Compound	Space group	Case	Functional	Result
GeSi2	Imma	+1% uniaxial strain along [010]	GFN1-xTB (tight binding)	volume per atom 22.8 Å^3/atom
ZrNi2Si2	I4/mmm	on the lattice of TaNi2Si2	DFT (LDA)	density of electronic states g(E) within roughly 0.2 eV on either side of the Fermi level 0.711 states/eV per atom
ordered Mg0.25Hg0.25Zn0.5Te	I-4	-	rev-vdW-DF2	volume per atom 32.2 Å^3/atom
ScGaAl	Pmma	-	HISS	calculated electronic band gap 0.00 eV